## HfMnSi in P-62m, #189
DFT (PBE) results
formation energy: -0.66 eV atom⁻¹

## KFeH3 in P4/mmm, #123
r2SCAN meta-GGA results
volume per atom: 11.1 Å3/atom

## WNi6Be in P4/mmm, #123
r2SCAN meta-GGA results
formation energy: -0.12 eV atom⁻¹

## V2IBr5 in Cm, double counting: following, kelvin: 600
PBEsol+DMFT at 600 K, paramagnetic results
maximum persistent local magnetic moment along one axis in the paramagnetic state (DMFT): 2.1 μ_B
largest DMFT instantaneous on-site magnetic moment (z component): 2.35 μ_B

## Rb2RhF6 in P-3m1, #164
r2SCAN meta-GGA results
volume per atom: 16.1 Å3/atom

## LuRhZn in Pnma, #62
r2SCAN meta-GGA results
formation energy: -0.77 eV atom⁻¹

## ThCo3 in R-3m
r2SCAN meta-GGA results
volume per atom: 15.1 Å3/atom

## RbHgCl3 in Pm-3m, #221
r²SCAN+rVV10 results
shear modulus: 13 GPa
Young's modulus of elasticity: 34 GPa

## Ru2TaSi in Fm-3m, #225
DFT (PBE) results
magnetic moment: 0.05 μB per atom

## PbReO4Cl in Pmn21
r²SCAN+rVV10 results
magnetic moment: 0.00 μB per atom

## CuIrF6 in P-1
r2SCAN meta-GGA results
density: 6.32 g/cm³
E_hull (compound itself excluded from the hull): -58 meV/atom
E_coh per atom: 3.77 eV atom⁻¹

## TaW5BeGe in Pmm2, #25
r2SCAN meta-GGA results
shear modulus: 142 GPa
Young's modulus of elasticity: 361 GPa

## KRh2Zn2B in P4/mmm
r2SCAN meta-GGA results
shear modulus: 57 GPa
Young's modulus of elasticity: 137 GPa

## InOCl (indium oxide chloride) in Pmmn, #59
r²SCAN+rVV10 results
calculated band gap Eg: 3.08 eV

## KAgI2 in I-42d
r²SCAN+rVV10 results
density: 4.49 g/cm³
E_coh per atom: 2.68 eV atom⁻¹

## V3Mn3BeSi2 in P-62m, #189
r2SCAN meta-GGA results
shear modulus: 101 GPa
Young's modulus of elasticity: 237 GPa